| compound | system | theory | remark | adsorption energy prior to reaction, negative for binding [eV] | reaction energy after desorption of the gaseous product, relative to the separated reactants [eV] | reaction energy to the adsorbed product state, referenced to the separated reactants, before desorption [eV] | desorption energy of the gas-phase product [eV] |
|---|---|---|---|---|---|---|---|
| H-covered Si(001)-2×1, with one Ge atom just under the site | reaction Si2H6(g) + H* → SiH3* + SiH4(g) (exchange with a surface group; the molecule's Si atom gives one of its own H atoms to the leaving group, and takes the surface's) at a surface Si atom, 2.36 nm² supercell | ωB97M-V//r2SCAN+rVV10 | not checked against measurements | -0.49 | -0.33 | -0.52 | 0.20 |